- unsupported 2-cation-layer (111) slab cleaved from ferroelectric o-HfO2 (Pca21), c as polar axis, both surfaces F-substituted, each with 4 × (2 F for one O) per 45 Å², P+ and P− faces as cut: r2SCAN on r2SCAN+rVV10 geometries (remark: not checked against measurements) relative energy of the parent bulk polymorph, referenced to bulk monoclinic P21/c 61.7 meV per cation
- a parallel bilayer of ZrSe2 midway between AbC AbC and AbC BcA stacking, sites lettered from the bottom, anions in capitals: rev-vdW-DF2 (remark: not checked against measurements; sensitive to the choice of valence shells) relative stacking energy (AbC AbC taken as zero) 35.55 meV per unit cell, vertical distance between the nearest atomic planes of adjacent layers 3.150 Å
- SiH(CH3)3 adsorbed on Ru(0001) precovered with 11.8 Si per nm², 1.02 nm² cell: rev-vdW-DF2 (remark: this method missed its lab check on clean surfaces; the surface itself rearranges; the layer rearranges into a lower form than its reference) adsorbate binding energy (negative = attractive) -0.52 eV
- two-atom system of uncharged Os and Au in free space, lowest unrestricted SCF solution located: scalar-relativistic MP2 (remark: unlike r2SCAN's) excess of α over β electrons at an interatomic distance of 1.3 Å 3, excess of α over β electrons at an interatomic distance of 1.5 Å 1
- the reaction Ir(acac)3* → Ir(acac)2* + acac* on Ir(111) precovered with 5.0 O per nm², 1.61 nm² cell, acac: acetylacetonate: RPBE//rev-vdW-DF2 (remark: the clean surface was searched harder than the layer; DFT didn't follow the whole path; the clean surface's value is doubtful) TS energy shift, covered minus clean surface, gas-referenced 0.26 eV
- outward diffusion of H at the Si-terminated IrSi(011) surface, axes b < a < c, 1.3 H atoms/nm², from its most stable site 2.15 to 4.3 Å deep to that up to 2.15 Å deep, no tunneling: BEEF-vdW + harmonic transition-state theory on rescaled rev-vdW-DF2 geometries and vibrations (remark: not checked against measurements; a whole plane shifted sideways, so it may depend on the slab's size) common logarithm of the first-order rate constant (s⁻¹) at 200 °C 8.8, common logarithm of the first-order rate constant (s⁻¹) at 300 °C 9.6, common logarithm of the first-order rate constant (s⁻¹) at 400 °C 10.1
- gas-phase conversion of MoOCl3 to MoO(SiCl3)Cl2 via silylation by SiHCl3 with release of HCl: ωB97X-D3(BJ) reaction entropy change ΔS at 298 K and a pressure of 1 bar -27.9 J/(mol K), ZPE contribution to the enthalpy of reaction -5.7 kJ/mol
- Si(100)-(2×1), with one H on each dimer atom, intact adsorbed NbCl5, coverage 0.85 per nm²: r2SCAN on r2SCAN+rVV10 geometries change in vacuum level on adsorption (after minus before) 0.34 eV
- decomposition of adsorbed Ti(NH)F3 to adsorbed TiF3 and adsorbed NH on N/Ti-terminated TiN(100): optB88-vdW//rev-vdW-DF2 (remark: this method puts whole depositions too far uphill) reaction energy with each species adsorbed separately 2.02 eV
- individual ruthenium adatom on a two-monolayer pseudomorphic niobium film on W(110): r2SCAN+rVV10 (remark: the added element's arrangement is assumed) closest Nb separation at the diffusion saddle point (lowest-barrier hop) 2.35 Å, saddle-point height over the outermost atom of the clean surface, lowest-energy hopping path 1.77 Å, atoms-in-molecules (AIM) charge at the saddle point of the minimum-barrier hop -0.84 e, magnitude of the adatom's Hirshfeld spin moment at the transition state of the lowest-barrier hop 0.00 μB
- delta-AuSn (P63/mmc), r2SCAN structure: HSE06 mean Fermi velocity vF 13.8 ×10⁵ m/s
- h-boron nitride (No. 194), Cu at the B position: DD-RSH-CAM (remark: this method missed its lab check) maximum stable charge state 1 e, minimum stable charge q_min -2 e
- hexagonal tantalum disilicide (P6_222), Mg diffusion by exchange with a vacancy, substitutional on the Si site, paired with V_Si: PBEsol on r2SCAN geometries (remark: the same calculation in r2SCAN missed its lab check) diffusion activation energy at constant vacancy concentration 0.89 eV
- aqueous-phase silicon–nitrogen bond hydrolysis assisted by H3PO4 in silicon nitride modeled as the Si(NHSiH3)(NH2)2-NHSiH3 cluster, 3 additional explicit H₂O, etchant at 1 mol L⁻¹, associative reaction path: r2SCAN-D4/SMD//B3LYP-D4 (remark: this method missed its lab check; probably overstates the barrier, as another protonated group would leave first; ωB97M-V's Si-N barriers are far below those from measured etch rates) activation free energy at 25 °C (largest rise from the reactants or any earlier minimum) 34.3 kJ/mol, log10 of the Eyring rate constant per bond (s⁻¹) at 25 °C and 1 M etchant 6.8
- Ge–H bond oxidation in GeH(GeH3)2-H (germanium cluster model) by aqueous H2O2, no further explicit waters, etchant at 1 mol/L, one-step oxidation: ωB97M-V/C-PCM//B3LYP-D4 (remark: this method missed its lab check; the change with temperature is unreliable; a closed shell was kept, though an open one is lower; B3LYP-D4 and ωB97M-V disagree, so the saddle may be misplaced; probably too high, as this functional overestimates saddles with a long O-O bond; ωB97M-V's barriers for Ge and SiGe are far above those from measured etch rates) log10 of the Eyring rate constant per bond (s⁻¹) at 80 °C and 1 M etchant -13.3
- amorphous TiO2 with 4.1 OH per nm², carrying the product of O-H* + Ru(tmm)(CO)3 → O-Ru(CO)3(tmm·H)*, reaction Ru(CO)3(tmm·H)* + H2 → Ru(CO)2(tmm·H)(H2)* + CO, 1.46 nm² cell: r2SCAN+rVV10 (remark: not checked against measurements; a lower path may exist; one patch of a glass that a learned potential made) Ea from the adsorbed state 1.59 eV, energy of the transition state with respect to the separated reactants 1.48 eV
- interstitial O in a non-crystalline In-Ga-Zn mixed oxide (In:Ga:Zn = 3:1:1 by moles of metal), at a site where it rests at charge 0 as a peroxide ion, with O bonded to Zn at 2.00 Å, In at 2.19 Å, In at 2.21 Å, and O bonded to In at 2.33 Å, In at 2.42 Å, Zn at 2.50 Å, In at 2.55 Å: HSE06 (remark: a learned potential made the glass; not checked against measurements, and a related check on crystals missed; a single hole may be bound too weakly; one site in one model) defect correlation energy U_eff -0.29 eV
- alpha-quartz silica (P3_221), pair made of Si-site B and O-site F (B_{Si}–F_{O}), charge -1, spin 1/2, about C1 symmetry, nucleus: O with 2 Si at 1.59 to 1.65 Å, 1.65 Å from the atom with the most spin: HSE06 (remark: this charge is never the stable one) ¹⁷O hyperfine coupling (Axx + Ayy + Azz)/3 -125 MHz, ¹⁷O dipolar hyperfine coupling T (A∥ = a_iso + 2T) -11.9 MHz, eQV_zz/h at the ¹⁷O nucleus -5.17 MHz, asymmetry parameter η 0.16, ∫(ρ↑ − ρ↓) dV over the atom's Voronoi cell 0.090 electrons, s-projected spin magnetization within the atom's PAW sphere 0.014 electrons
- CdTe (F-43m), O on Te's site at the intrinsic stacking fault on (111), charge 0: PBEsol on r2SCAN geometries (remark: not checked against measurements) segregation energy at the site closest to the fault plane (negative = bound) -0.004 eV, ΔE_seg (most favorable site near the fault, negative = segregation favored) -0.010 eV
- cubic magnesium oxide (Fm-3m), interstitial O (O_{i}), charge state -1, total spin 1/2, approximate point group D3d (-3m): r2SCAN on HSE06 geometries (remark: this charge is never the stable one) net spin magnetization summed over all Mg sites -0.01 electrons, net spin magnetization summed over all O sites 1.01 electrons
- the gas-phase reaction ScCp2(NiPr2) → ScCp2 + NiPr2: ωB97M(2)//PBE0-D3(BJ) (remark: not checked against measurements) bond dissociation energy at 298 K (as an enthalpy) 313.5 kJ/mol
- orthorhombic IrGa2 (Cmcm), r²SCAN geometry, a < c < b setting: LAK ρλ along the a axis at constant λ 9.52 ×10⁻¹⁶ Ω m², (ρ₀λ)_b, constant mean free path 62.0 ×10⁻¹⁶ Ω m², (ρ₀λ)_c, constant mean free path 55.2 ×10⁻¹⁶ Ω m², ρ0λ from the directionally averaged conductivity in the constant-mean-free-path approximation 21.5 ×10⁻¹⁶ Ω m²
- H2* → 2 H* on F-precovered Mo(110) (7.1 F/nm²), surface cell area 1.12 nm²: rev-vdW-DF2 (remark: not checked against measurements; the layer rearranges into a higher form than its reference, and a lower one may exist) reaction energy with each species adsorbed separately -0.79 eV
- gaseous TaOF, name: fluorooxotantalum: B2GP-PLYP-D3(BJ)//ωB97X-D3(BJ) (remark: not checked against measurements) vertical ionisation energy (VIE) 8.13 eV, AIE 8.04 eV, EA_vert 1.39 eV, adiabatic electron affinity Eea 1.65 eV